Simulation summary

crystal, space group, system, functional, remark, result, measured
ordered Sn0.125Si0.875C, #25, "Ge incorporated on the Si sublattice (site 5 of 5), doped with 7.14% germanium", HISS+SOC, -, theoretical widest gap in the density of states around E_F 2.347 eV; theoretical HOMO-LUMO gap 2.347 eV, -
SiSSe, #65, -, rVV10, -, theoretical widest gap in the density of states around E_F 1.743 eV; theoretical HOMO-LUMO gap 1.743 eV, -
Cu2O3 (copper(III) oxide), #43, -, HISS, -, theoretical widest gap in the density of states around E_F 2.384 eV; theoretical HOMO-LUMO gap 2.384 eV, -
Cs2NaErF6, #139, "K incorporated on the Cs sublattice, 1/6 substitution", HSE06, not the ground state; doubtful: a reported test of magnetic order or of stability may not show what is said of it, theoretical widest gap in the density of states around E_F 7.312 eV; theoretical HOMO-LUMO gap 7.312 eV; M_tot per cell 9 μB, -
MgSnPAs, #24, "In incorporated on the Mg sublattice, 1/10 substitution", r²SCAN+D3(BJ), -, theoretical widest gap in the density of states around E_F 1.246 eV; theoretical HOMO-LUMO gap 0.000 eV, -
NaCa2AgBr6, R3, -, GW (G0W0@r²SCAN), -, theoretical widest gap in the density of states around E_F 5.418 eV; theoretical HOMO-LUMO gap 5.418 eV, -
ordered Cd0.125Zn0.875O, #156, "La incorporated on the Cd sublattice, 1/4 substitution", r²SCAN, doubtful, theoretical widest gap in the density of states around E_F 0.650 eV, -
SnS2, R-3m, "Hf substituting for Sn (site 2 of 2), 1 in 12", r²SCAN+D3(BJ), -, theoretical widest gap in the density of states around E_F 1.099 eV; theoretical HOMO-LUMO gap 1.099 eV, "undoped SnS2 (2H, P-3m1): band gap = 2.2 eV (indirect)"
Cs2SrCdCl6, #225, "neutral Cs vacancy defect, 30-atom simulation cell", DD-r²SCANH, "doubtful: a hybrid seldom loses a moment, so this one has probably kept a false state from its start", theoretical widest gap in the density of states around E_F 6.832 eV; theoretical HOMO-LUMO gap 0.000 eV; M_tot per cell 0.000 μB; highest spin moment of any atom 0.025 μB, -
ordered In0.25Ga0.75Se0.75S0.25, -, "neutral Ga antisite on the In site in a sheet, 32-atom simulation cell", PBEsol, -, theoretical widest gap in the density of states around E_F 1.890 eV; theoretical HOMO-LUMO gap 1.890 eV, -
RbHSeO4 (rubidium hydrogen selenate), #1, "neutral O vacancy defect (site 3 of 12), 42-atom simulation cell", HISS, -, theoretical widest gap in the density of states around E_F 5.420 eV; theoretical HOMO-LUMO gap 5.420 eV, -
CaNiPt3O8, R-3m, -, r²SCAN, -, theoretical widest gap in the density of states around E_F 1.947 eV; theoretical HOMO-LUMO gap 1.947 eV, -